First-principles data

compound  space group  system  experiment  functional  result
LiGe3N4  Pbca  -  -  r2SCAN+rVV10  lowest zone-centre optical mode frequency 44 cm-1; frequency of the highest optical mode at the Γ point (LO–TO splitting included) 962 cm-1
Ni5SO8  R-3m  temperature: 300  -  Boltzmann equation in PET-OMat, on a structure that the potential relaxed and DFT didn't  average lattice thermal conductivity at 300 K from the Boltzmann transport equation with a machine-learned potential 2.98 W/mK; BTE-calculated κ_latt in the direction of easiest heat flow at 300 K (ML interatomic potential) 3.22 W/mK; lowest directional lattice thermal conductivity at 300 K from the Boltzmann transport equation with a machine-learning interatomic potential 2.86 W/mK; ratio of κL along the most conductive direction to that along the least conductive at 300 K (Boltzmann transport, ML interatomic potential) 1.13; average lattice thermal conductivity without isotope scattering at 300 K from the Boltzmann transport equation with a machine-learned interatomic potential 3.11 W/mK; mean relative phonon linewidth at 300 K (BTE, machine-learning potential) 2.76 %
ScZr2  R-3m  spin-orbit: if heavy  -  isotropic Eliashberg theory in r2SCAN  isotropic Migdal–Eliashberg critical temperature 8.7 K
wurtzite beryllium sulfide  -  (11-20) face  -  r2SCAN+rVV10  E_surf 0.79 J/m2
LuCu2InTe4  I-4  -  -  HSE06  calculated energy band gap 1.62 eV
HfTiO4  I41md  -  HfTiO4 (orthorhombic, Pbcn): refractive index 2.08 (film, at 550 nm, as deposited, XPS Hf:Ti 0.48:0.52)  PBE0, of the electrons alone, at long wavelengths  double refraction 0.150; refractive index n 2.223
SrY3Te4  I4/mmm  -  -  r2SCAN+rVV10  formation enthalpy -1.62 eV atom⁻¹
Mg2TeS  R3m  -  -  an independent-particle absorption spectrum (r2SCAN+rVV10, shifted to HSE06's gap)  calculated optical absorption edge minus bandgap 1.07 eV; birefringence at 589 nm 0.011; n(589 nm) 2.27